Calculated properties

fcc Al(111) with 8.1 O atoms per nm², deposited at random and annealed (mean of 2 samples, 111 Å² surface cell) was studied in r2SCAN, where its mean Al-O bond length between added atoms and substrate equals 1.82 Å.